Task: estimate the r2SCAN result for Ca on Ru's site at the coherent twin boundary on (111) in Ru [Fm-3m] (remark: this method missed its lab check; the reference site may not be converged).
Answer: change in fault energy per 1% of sites, estimated for a dilute random solid solution 7.7 mJ/m²

Q: What does r²SCAN+rVV10 give for the band of the twist of SiH2 bonded to two Si (mixed with the rock of SiH3 bonded to Si; one mode per cell) at the reacting site before the step Si2H5* → SiH* + SiH4(g) (at two bonded surface atoms (Si-Si2H5 and Si-H)) on otherwise H-passivated (110) surface of Si (computational cell 1.3 nm² in area)?
A: The proportion of the band due to the named motion is 62 %.

Q: What does RPBE//rev-vdW-DF2 give for Al(N(CH3)2)(CH3)2* → Al(CH3)2* + N(CH3)2* on the Al-terminated Al3Ta(110) surface?
A: The forward activation barrier from the adsorbed reactant is 0.75 eV and the transition-state energy referenced to the vapor-phase reactant is 0.06 eV.

Task: estimate the r2SCAN result for InAs (F-43m) with 6.25% of the As atoms replaced by Se (1.1×10²¹ cm⁻³) (neutral dopants in a periodic supercell, lattice constants fixed at the undoped r2SCAN+rVV10 values, without SOC) (remark: the same calculation in HSE06 missed its lab check).
Answer: Burstein–Moss shift ΔEBM (undoped host, rigid bands, same electron concentration) 1.569 eV, electron optical mass (pristine host, rigid-band model, same carrier concentration) 0.256 m0 and unscreened plasmon energy of the undoped host at matched electron density in the rigid-band approximation (RBA) 2.45 eV

Task: estimate the r2SCAN result for a Zn atom (bonded to 3 O and 1 H; to 4 O without the defect; 1.96 Å from the defect) at an O vacancy holding one H (charge +1; as H on metal; the missing O was bonded to 1 In, 1 Ga and 2 Zn; nearest metals Ga at 1.7 Å, Zn at 2.1 Å, In at 2.5 Å, Zn at 2.8 Å and Zn at 3.5 Å) in amorphous In-Ga-Zn oxide (In:Ga:Zn = 4:2:3) (remark: not checked against measurements; a learned potential made the glass; without the cell's charged background, about 0.2 eV higher per unit of positive charge; with the core hole its sign may differ).
Answer: ΔEB(Zn 1s, initial state) with respect to the pristine-film Zn average 1.12 eV and Zn 1s binding energy shift without final-state effects, relative to the same atom in the absence of the defect 0.59 eV

Task: estimate the rev-vdW-DF2 result for an antiparallel bilayer of ZrSe2 in AbC AcB stacking (under a vertical pressure of 2 GPa, sites lettered from the bottom, anions in capitals) (remark: not checked against measurements; sensitive to the choice of valence shells).
Answer: interlayer distance between facing atomic planes 2.845 Å

Task: estimate the r²SCAN+rVV10 result for a Zr atom (in Cl3H2HfO3Zr; bonded to 2 O and 3 Cl) of the adsorbed product of the step Hf-O-H* + ZrCl4 → Hf-O-ZrCl3* + HCl (earlier: HfCl4 binds at O-H and loses Cl as HCl, then H2O replaces the grafted group's Cl with OH, releasing HCl (three times)) on hydroxylated α-cristobalite SiO2(101) (single silanols, 4.9 OH/nm²) (adsorbate coverage of 0.61 per nm²) (remark: the product may have lower forms).
Answer: d_min(Zr–O) 1.95 Å, distance from Zr to its farthest bonded O neighbor 2.23 Å, d_min(Zr–Cl) 2.35 Å, distance from Zr to its farthest bonded Cl neighbor 2.43 Å and perpendicular height above the outermost heavy atom of the adsorbate-free substrate 2.6 Å

Q: What does r²SCAN+rVV10 give for a free-standing (001) film of 6 cation layers cut from polar orthorhombic (Pca21) HfO2 (polar axis c, with 1 × (O replaced by 2 Cl) on each face per 26 Å² cell, faces named by its polarization as cut) (remark: not checked against measurements; the film left that phase as it relaxed, and what it became depends on the search)?
A: The average cation Bader charge in cation layer 1 (counted from the positive polar surface) is 2.55 e, the average cation Bader charge in cation layer 2 (counted from the positive polar surface) is 2.65 e, the average cation Bader charge in cation layer 3 (counted from the positive polar surface) is 2.65 e, the average cation Bader charge in cation layer 4 (counted from the positive polar surface) is 2.65 e, the average cation Bader charge in cation layer 5 (counted from the positive polar surface) is 2.64 e and the average cation Bader charge in cation layer 6 (counted from the positive polar surface) is 2.54 e.

Q: What does RPBE give for diffusion of the Co self-interstitial along the coincidence interface of Si-terminated CoSi2(111) with β-Si3N4(0001) (4:1 surface unit cells, twist angle 0°, in-plane strain in Si3N4 of -1.2% and -1.2%) (remark: the same calculation in r2SCAN missed its lab check; an idealized interface; not relaxed in its magnetic state)?
A: The ΔEm ([-101]) is 2.23 eV, the ΔEm ([1-21]) is 2.23 eV, the minimum migration barrier over directions, relative to the bulk value is -0.09 eV and the migration barrier in the easiest direction minus the bulk's, plus the segregation energy is 0.10 eV.

Task: estimate the r²SCAN molecular dynamics result for the recoil ejection of S from the surface of monolayer of MoS2, with one top S in 16 missing (outermost S atom with 3 S-Mo bonds to the surface, 6.603 eV recoil along the outward surface normal, 1.40 nm² cell, 0 K, single trajectory).
Answer: S restoring force (t = 8.73 fs) 4.19 eV/Å, S restoring force (t = 19.5 fs) 3.97 eV/Å, S restoring force (t = 34.84 fs) 3.01 eV/Å, S restoring force (t = 54.41 fs) 0.60 eV/Å and S restoring force (t = 84.14 fs) 0.29 eV/Å

Q: What does HSE06 (partly with r²SCAN force constants) + T-matrix and Boltzmann transport give for C at the O position in α-Ga2O3 (defect charge +4, off-center C resembling an interstitial next to a vacancy, scattering by free carriers excluded, 1e20 defects per cm³) (remark: the same calculation in r2SCAN missed its lab check on dopants that give free carriers; the defect's scattering is probably a little low)?
A: The average inverse phonon lifetime due to defects at 1.5 THz is 50 ns⁻¹, the average inverse phonon lifetime due to defects at 2 THz is 240 ns⁻¹, the average inverse phonon lifetime due to defects at 3 THz is 380 ns⁻¹, the average inverse phonon lifetime due to defects at 4 THz is 260 ns⁻¹, the average inverse phonon lifetime due to defects at 6 THz is 250 ns⁻¹ and the average inverse phonon lifetime due to defects at 8 THz is 280 ns⁻¹.

Q: What does harmonic transition-state theory on RPBE//rev-vdW-DF2 give for the reaction CH3NC* → CH2NC* + H* on Rh(111)?
A: The log10 k_fwd (s⁻¹) at 200 °C is -0.8, the log10 k_fwd (s⁻¹) at 300 °C is 1.2, the log10 k_fwd (s⁻¹) at 400 °C is 2.7 and the log10 of the reverse reaction rate per site in s⁻¹ at unit coverages and 300 °C is 3.6.

Q: What does rev-vdW-DF2//r²SCAN+rVV10 give for NH3 adsorbed on hydroxylated rutile SnO2(110), with 4.7 terminal OH and 4.7 bridging OH per nm² (coverage 0.78 per nm², reacted: NH4 (with H from the surface, unbound)) (remark: not checked against measurements; depends on the slab's thickness; other products may be lower)?
A: The reactive chemisorption energy, gas-phase reference (negative = exothermic) is -0.63 eV.

Q: What does LAK with a full core hole on r²SCAN geometries give for an O atom (neighbours Ga at 1.81 Å (which has 4 O), Zn at 1.99 Å (4 O), In at 2.06 Å (4 O); 1.8 Å from the defect) at an O vacancy (charge +2; the missing O was bonded to 3 In and 1 Ga; nearest metals Ga at 2.1 Å, In at 2.4 Å, In at 2.4 Å, In at 2.6 Å and In at 3.1 Å) in low-density a-InGaZnO4 (ρ = 5.53 g/cm³) (1 eV broadening, energies calibrated against the measured ZnO peak) (remark: not checked against measurements; a learned potential made the glass)?
A: The O K-edge absorption cross section at the 1st of 2 peaks is 1.08 Mb and the O K-edge absorption cross section at the 2nd of 2 peaks is 0.44 Mb.

Q: What does rev-vdW-DF2 give for atomic H adsorbed on Ir(111) precovered with 1.9 (MeCp) per nm² (slab area 1.61 × 10⁻¹⁴ cm² per cell) (remark: this method missed its lab check on clean surfaces)?
A: The energy of formation from H2(g) is -0.44 eV.

Q: What does r2SCAN give for Ta-doped In2O3 (Ia-3, 9.5×10²⁰ cm⁻³, 3.12% of In sites substituted) (periodically repeated neutral dopants, site with 6 O neighbors and point symmetry 2, r2SCAN lattice constants of the pristine host, no SOC) (remark: the same calculation in HSE06 missed its lab check; another form is close in energy, and other methods may prefer it)?
A: The calculated Eg(charged) − Eg(neutral) for the undoped host with as many extra electrons in jellium is -0.042 eV, the upward shift of the absorption onset energy (pristine host, same electron density, uniform neutralising background) is 1.684 eV, the electron optical mass in the jellium-doped pure host at equal carrier density is 0.462 m0 and the Drude plasma frequency of the pristine host with the same electron concentration and a uniform compensating background is 2.39 eV.

Q: What does r²SCAN on HSE06 geometries give for As at the N position adjacent to a N vacancy defect in GaN (charge 0, spin 1/2, about Cs symmetry, nucleus: Ga with 3 N at 1.94 to 1.99 Å, with the most spin, mean of 2 alike) (remark: the isotropic part lacks core polarization; in a test radical the isotropic part was over 25% off the all-electron value)?
A: The A_iso(⁶⁹Ga) is 774 MHz and the b(⁶⁹Ga) (axial hf term, A∥ = a + 2b) is 37.2 MHz.

Q: What does r²SCAN-D4//ωB97X-D3(BJ) give for vapor-phase Ir(OH)2 splitting into neutral Ir(OH) and OH fragments (remark: not checked against measurements; a ground state's spin is unsure)?
A: The dissociation energy at 0 K is 4.12 eV.

Q: What does rev-vdW-DF2//r²SCAN+rVV10 give for the reaction ZrH4* → Zr vacancy + ZrH4(g) at a top Zr atom (originally bonded to 6 F) on (100) surface of β-ZrF4 (periodic surface cell, 1.54 nm² in area) (remark: not checked against measurements)?
A: The energy cost of releasing the etch product from the surface into the gas phase is 3.48 eV.

Task: estimate the a collision-limit estimate on ωB97M-V//PBE0-D3(BJ) result for the gas-phase reaction WF6(NH2Me) → WF6 + MeNH2 (remark: not checked against measurements).
Answer: log10 of an upper bound on the high-pressure rate constant in s⁻¹ at 200 °C 11.1 and log10 of an upper bound on the high-pressure rate constant in s⁻¹ at 300 °C 12.3

Task: estimate the r²SCAN+rVV10 result for Hf(OMe)4 adsorbed on bare W(110) (not dissociated, surface concentration 0.88E14 cm-2) (remark: this method missed its lab check; counts from the monomer, though the vapour can be largely dimers).
Answer: ΔE_ads (negative means binding) -3.75 eV

Task: estimate the HSE06 on r²SCAN geometries result for an O atom (bonded to 1 Ga and 3 Zn; 3.53 Å from the defect) at an O vacancy holding two H (charge +2; as one H on metal and a hydroxyl; the missing O was bonded to 1 Ga and 3 Zn; nearest metals Ga at 1.7 Å, Zn at 2.0 Å, Zn at 2.1 Å, Zn at 2.4 Å and Ga at 3.3 Å) in amorphous In-Ga-Zn-O (In:Ga:Zn = 1:3:6) (remark: such values missed their lab check; a learned potential made the glass; includes a lasting rearrangement of the glass).
Answer: ¹⁷O C_Q 2.11 MHz

Q: What does optB88-vdW//rev-vdW-DF2 give for the reaction TaCl5(gas) + 9/2 Si2H6(gas) ⟶ TaSi2(solid) + 5/2 SiCl2(gas) + 9/2 H2(gas) + 9/2 SiH4(gas) (remark: this method missed its lab check, putting depositions too far uphill)?
A: The electronic energy of reaction is 1.71 eV, the ΔG_rxn (200 °C, each gas at 1 bar) is -1.87 eV, the ΔG_rxn (300 °C, each gas at 1 bar) is -2.54 eV and the ΔG_rxn (400 °C, each gas at 1 bar) is -3.20 eV.

Task: estimate the LAK on r²SCAN geometries result for the O atom (of those within 4 Å) whose 1s level changes most at an O vacancy holding two H (charge 0) in amorphous In-Ga-Zn-O (In:Ga:Zn = 1:1:4) (remark: such values missed their lab check; a learned potential made the glass; some sites include a lasting rearrangement of the glass).
Answer: mean magnitude of the ¹⁷O quadrupolar coupling constant C_Q over 4 sites 2.30 MHz, minimum magnitude of the ¹⁷O quadrupolar coupling constant C_Q over 4 sites 1.93 MHz, maximum absolute nuclear quadrupole coupling constant C_Q of oxygen-17 among 4 sites 3.01 MHz and 1σ width of the distribution of oxygen-17 quadrupolar coupling (C_Q) magnitudes over 4 sites 0.51 MHz

Q: What does HSE06 give for C at the Se position in ZnSe?
A: The shortest C–Zn separation, defect charge 0 is 2.06 Å, the Δr(C) from the lattice site, q = 0 is 0.10 Å, the shortest C–Zn separation, defect charge -1 is 1.98 Å, the Δr(C) from the lattice site, q = -1 is 0.08 Å, the shortest C–Zn separation, defect charge -2 is 1.95 Å and the Δr(C) from the lattice site, q = -2 is 0.02 Å.

Q: What does transition-state theory on rev-vdW-DF2//r²SCAN+rVV10 (no better than guessing on published processes) give for the initial uptake of bis(ethylcyclopentadienyl)ruthenium after the inhibitor butylphosphonic acid (100 Pa; a layer with a one-molecule gap in each cell wherever it stays, which leaves SiOCH with none) on bare TiN(100) versus methylated amorphous SiO2 (a model of SiOCH), with 2.8 Si-CH3 and 1.4 OH per nm² (precursor partial pressure 10 Pa) (remark: this method missed its lab check on sticking probabilities; first steps on ideal surfaces, not a film's selectivity; one patch of a glass that a learned potential made; the limits are for a further step that takes 1 s or no time; the slab may have a lower form; this approach missed its lab check on selectivity; uptake on SiOCH may be too high; uptake on TiN(100) may be too low)?
A: The lower bound on log₁₀(r_TiN(100)/r_SiOCH) at 150 °C is -60.5 and the upper estimate of the log10 relative uptake rate, TiN (100) versus SiOCH, at 150 °C is -57.6.

Q: What does ωB97M-V//ωB97X-D3(BJ) give for gas-phase silyl group transfer between AlCl3 and SiH4 producing Al(SiH3)Cl2 and HCl?
A: The Eckart tunneling correction factor for the highest transition state at 100 °C is 1.5, the Eckart tunneling correction factor for the highest transition state at 200 °C is 1.3, the Eckart tunneling correction factor for the highest transition state at 300 °C is 1.2 and the Eckart tunneling correction factor for the highest transition state at 400 °C is 1.1.

Q: What does r2SCAN give for an In atom (neighbours O at 2.12, 2.15, 2.19, 2.20 and 2.35 Å; H at 1.97 Å; nearest metal Ga at 3.02 Å; 1.97 Å from the defect) at an O vacancy holding two H (charge 0; as two H on metals; the missing O was bonded to 1 In and 2 Ga; nearest metals Ga at 1.9 Å, In at 2.4 Å, In at 3.1 Å, Ga at 3.3 Å and Ga at 3.4 Å) in amorphous InGaO_x (In/Ga = 1/2) (remark: such values missed their lab check, which had only other elements; a learned potential made the glass; includes a lasting rearrangement of the glass)?
A: The C_Q (e²qQ/h) of ¹¹⁵In is -133 MHz and the ηQ is 0.35.

Task: estimate the B3LYP-D4/C-PCM result for the first intermediate in the aqueous oxidation of the Ge-Ge bond of GeF3-GeH3 (a cluster model of germanium) by H2O2 (3 further explicit waters, etchant at 1 mol/L, multistep oxidation; at this point: with the bond broken and nothing in its place).
Answer: distance between the central Ge and the leaving Ge 5.530 Å

Q: What does r2SCAN give for Zn at the In position adjacent to an O vacancy defect in bixbyite In2O3 (+1 charge state, on the indium site with 6 oxygen neighbors between 2.13 and 2.23 Å)?
A: The Bader charge of one In atom 3.2 Å from the defect center is 1.87 e, the Bader charge of one In atom 3.3 Å from the defect center is 1.87 e, the Bader charge of one O atom 3.4 Å from the defect center is -1.28 e, the Bader charge of one In atom 3.6 Å from the defect center is 1.93 e, the Bader charge of one O atom 3.6 Å from the defect center is -1.27 e and the Bader charge of one O atom 3.7 Å from the defect center is -1.27 e.

Task: estimate the r²SCAN-D4//PBE0-D3(BJ) result for the gas-phase reaction SiMe3(OiPr) → SiHMe3 + Me2CO (remark: not checked against measurements).
Answer: ΔH^‡(298 K), single step 274.3 kJ/mol

Task: estimate the PBE0-D3(BJ)//ωB97X-D3(BJ) result for the product complex for the gas-phase abstraction reaction NiCl2 + H → NiCl + HCl (calculated as a doublet) (remark: not checked against measurements).
Answer: relative enthalpy at 298 K (vs. separated reactants) -148.2 kJ/mol